DFT results

Electrons in B2 Ba1 Ge1 S6 [P1, triclinic] was studied in r²SCAN with spin–orbit coupling, where its Seebeck coefficient at 300 K (doping 1e+18 per cm³) equals -626 μV/K, its Seebeck coefficient at 300 K (doping 1e+19 per cm³) equals -428 μV/K, its Seebeck coefficient at 300 K (doping 1e+20 per cm³) equals -235 μV/K and its Seebeck coefficient at 300 K (doping 1e+21 per cm³) equals -79 μV/K.
Holes in Bi1 Ca2 Mg1 Sb1 [Cmc21, orthorhombic] was studied in r²SCAN with spin–orbit coupling (remark: The undoped crystal's own electrons and holes change the coefficient by 10 μV/K or more up to 10¹⁹ per cm³ at 600 K and up to 10¹⁹ at 900 K, and the second set's often at heavier doping and lower temperature too. Those values hang on the gap, and on giving electrons and holes the same relaxation time. r2SCAN usually makes a gap too narrow. HSE06 gives these bands a gap of 0.35 eV), where its Seebeck coefficient at 300 K (doping 1e+18 per cm³) equals 306 μV/K, its Seebeck coefficient at 300 K (doping 1e+19 per cm³) equals 135 μV/K and its Seebeck coefficient at 300 K (doping 1e+20 per cm³) equals 53 μV/K.